Crystal & Space group & Method & Result \\
\hline
copper nickel selenide CuNiSe₂ & Pc & r2SCAN + spin-orbit coupling & MAE/V 0.038 MJ/m³; magnetocrystalline energy 0.016 meV per magnetic atom \\
intermetallic Sc₅CoPd₄ & P4/mmm & r2SCAN + spin-orbit coupling & MAE/V -0.020 MJ/m³; magnetocrystalline energy -0.022 meV per magnetic atom \\
intermetallic Fe₇Ni₅ & Cmmm & r2SCAN + spin-orbit coupling & MAE/V 0.18 MJ/m³; magnetocrystalline energy 0.012 meV per magnetic atom; μ₀H_K 0.22 T; magnetic hardness parameter κ 0.23; upper limit of the energy product 313 kJ/m³ \\
intermetallic V₂CrRu₃ & Cmmm & r2SCAN + spin-orbit coupling & MAE/V 0.14 MJ/m³; magnetocrystalline energy 0.072 meV per magnetic atom; μ₀H_K 0.67 T; magnetic hardness parameter κ 0.79; upper limit of the energy product 58 kJ/m³ \\